{"compound": "trigonal MoTi2Si6", "space_group": "No. 164", "system": "at a pressure of 5 GPa", "method": "RPBE+SOC", "density of states within about 0.2 eV of the Fermi energy [states/eV per atom]": 0.371}
{"compound": "Li2TaNbO6", "space_group": "R-3", "system": "+0.8% biaxial strain in the (0001) plane", "method": "GGA-PBEsol", "computed minimum direct band gap [eV]": 2.934}
{"compound": "monoclinic Au3Ag5", "space_group": "No. 6", "system": "+2% strain along [100], no Poisson relaxation", "method": "GGA-PBEsol", "mean distance to the closest neighbouring atom [angstrom]": 2.852, "d_min(Au–first shell) [angstrom]": 2.852, "first-shell Au bond distance (max.) [angstrom]": 2.947}
{"compound": "orthorhombic Ca2OI2", "space_group": "No. 65", "method": "GGA-PBEsol", "mh* (harmonic average over directions) [m_e]": 0.474}
{"compound": "PtPd2NiSi4", "space_group": "Pm", "system": "-2.4% biaxial strain in the (001) plane", "method": "PET-OMat-S (machine-learned potential)", "mean atomic volume [Å3/atom]": 14.1}
{"compound": "rhombohedral CoNi2SO6", "space_group": "No. 146", "method": "SevenNet-l3i5 (machine-learned potential)", "c44 [GPa]": 29.65}
{"compound": "W3MoSe4Te4", "space_group": "Pmm2", "system": "-3% uniaxial strain along [001], other dimensions held", "method": "PBE+D3(BJ)", "remark": "doubtful", "mh* (harmonic average over directions) [m_e]": 0.572}
{"compound": "WMoSeTe2S", "space_group": "P3m1", "system": "+1.5% biaxial strain in the (0001) plane, other dimensions held", "method": "GGA-PBEsol", "mh* (harmonic average over directions) [m_e]": 0.876}
{"compound": "trigonal PtNiCuAl3", "space_group": "No. 156", "method": "EAM (force field)", "remark": "without LO-TO splitting", "maximum zone-center phonon frequency (no LO-TO splitting) [1/cm]": 293}
{"compound": "orthorhombic Ag3CuAl8", "space_group": "No. 21", "method": "MACE-MPA-0 (machine-learned potential)", "mean atomic volume [Å3/atom]": 17.2}
{"compound": "trigonal ordered AlAs0.5Sb0.5", "space_group": "No. 156", "system": "+1% [0001] uniaxial strain", "method": "PBE+D3(BJ)", "mean atomic volume [Å3/atom]": 25.9}
{"compound": "MoS2", "system": "two-dimensional crystal", "method": "HSE06", "computed minimum direct band gap [eV]": 2.153}
{"compound": "monoclinic CoNi3Ag2Sn2", "space_group": "No. 6", "method": "GGA-PBEsol", "mean atomic volume [Å3/atom]": 14.3}
{"compound": "Ge5C3", "space_group": "Amm2", "system": "at 10 GPa", "method": "GGA-PBE", "mean atomic volume [Å3/atom]": 14.1}
{"compound": "monoclinic Zr6CP5", "space_group": "No. 12", "method": "GGA-PBEsol", "density of states within about 0.4 eV of the Fermi energy [states/eV per atom]": 0.358}
{"compound": "Pt3NiGeSi3", "space_group": "Pm", "method": "GGA-PBE", "remark": "doubtful: it includes the strain energy of another functional's geometry", "ΔEf [eV atom⁻¹]": -0.57}